DFT results

r²SCAN run on hexagonal LuCd₂ (P6/mmm) finished: theoretical Eg = 0.00 eV
HSE run on monoclinic Al₂PBr₃ (P2₁/m) finished: theoretical Eg = 3.04 eV
r²SCAN run on tetragonal NaBeP (P4/nmm) finished: theoretical Eg = 1.94 eV
HSE run on monoclinic RbGeF₃ (P2₁/m) finished: theoretical Eg = 4.61 eV
HSE run on monoclinic Na₂PdCl₄ (C2/m) finished: theoretical Eg = 2.73 eV
r²SCAN run on CaBN (Cmcm) finished: theoretical Eg = 0.00 eV
HSE run on orthorhombic RaHBr (Pnma) finished: theoretical Eg = 4.35 eV
HSE run on trigonal SrMg₅Sb₄ (P3̄m1) finished: theoretical Eg = 0.88 eV
r²SCAN+rVV10 run on orthorhombic NaInI₄ (Pmn2₁) finished: theoretical Eg = 2.61 eV
r²SCAN run on tetragonal NaInSnTe₄ (I4̄) finished: theoretical Eg = 1.57 eV
HSE06+D3 run on GaH2(NH2) (Amm2) finished: theoretical Eg = 4.46 eV
evGW0 run on hexagonal KNaLi₁₂S₇ (P6̄) finished: theoretical Eg = 6.14 eV
r²SCAN run on monoclinic ScAlO₃ (C2/m) finished: theoretical Eg = 4.77 eV
r²SCAN+rVV10 run on La2NiN2 (I4/mmm) finished: theoretical Eg = 0.00 eV
HSE06+D3 run on rhombohedral HfSe₂ (R3̄m) finished: theoretical Eg = 0.78 eV; vs observed: HfSe2 (P-3m1): band gap 1.13 eV
DD-r²SCANH with spin-orbit coupling run on CaIn2P2 (P63/mmc) finished: theoretical Eg = 1.26 eV
r²SCAN run on Li2BeF4 (R-3) finished: theoretical Eg = 8.60 eV
HSE run on NaSnSb (P63mc) finished: theoretical Eg = 0.13 eV
HSE run on rhombohedral PbZrO₃ (R3c) finished: theoretical Eg = 4.07 eV
HSE run on RaAsS3 (Cmc21) finished: theoretical Eg = 2.23 eV
HSE run on orthorhombic LaN (Cmcm) finished: theoretical Eg = 1.15 eV
r²SCAN run on orthorhombic Ga₂O₃ (Cmc2₁) finished: theoretical Eg = 2.90 eV; vs observed: Ga2O3 (β, C2/m): band gap 4.7 eV (approximate)
r²SCAN run on neighborite (NaMgF₃) finished: theoretical Eg = 8.04 eV
r²SCAN run on rhombohedral SrNi₁₂B₆ (R3̄m) finished: theoretical Eg = 0.00 eV
DD-r²SCANH with spin-orbit coupling run on rhombohedral Ba₂BiPaO₆ (R3̄) finished: theoretical Eg = 4.06 eV
r²SCAN+rVV10 run on TlYSe2 (P63/mmc) finished: theoretical Eg = 1.12 eV
HSE run on tetragonal Rb₂BaTa₂O₇ (I4/mmm) finished: theoretical Eg = 3.59 eV
GW (G₀W₀@r²SCAN) run on chalcopyrite ZnSiAs₂ (I4̄2d) finished: theoretical Eg = 1.93 eV; vs observed: band gap 1.7 eV (chalcopyrite, 298 K)
HSE run on hexagonal Li₂SmCuAs₂ (P6₃mc) (remark: 4f levels left out) finished: theoretical Eg = 0.65 eV
an optimally tuned hybrid with spin-orbit coupling run on orthorhombic Li₄CdP₂ (Pmm2) finished: theoretical Eg = 2.06 eV
HSE run on K2HgSe2 (Pbam) finished: theoretical Eg = 2.60 eV
HSE run on orthorhombic K₂P₂S₆ (Immm) finished: theoretical Eg = 2.72 eV